r2SCAN+rVV10 predicts that FeGaAl (No. 107) (P = 2 GPa) has a calculated VBM–CBM gap of 0.2 eV.